## bare TiN(100) against amorphous HfO₂ terminated by 6.7 OH per nm², initial uptake of tetrakis(dimethylamido)hafnium after the inhibitor butanethiol (100 Pa; a full layer wherever it stays), precursor supplied at 10 Pa
transition-state theory on rev-vdW-DF2//r²SCAN+rVV10 (no better than guessing on published processes) results
remark: this method missed its lab check on sticking probabilities; first steps on ideal surfaces, not a film's selectivity; one patch of a glass that a learned potential made; the limits are for a further step that takes 1 s or no time; this approach missed its lab check on selectivity; uptake on HfO2 may be too low; uptake on TiN(100) is rough
lower limit of log10 of the uptake rate on TiN(100) over that on HfO2 (150 °C): -73.8
lower limit of log10 of the uptake rate on TiN(100) over that on HfO2 (250 °C): -61.6
upper limit of log10 of the uptake rate on TiN(100) over that on HfO2 (150 °C): -64.5
upper limit of log10 of the uptake rate on TiN(100) over that on HfO2 (250 °C): -52.2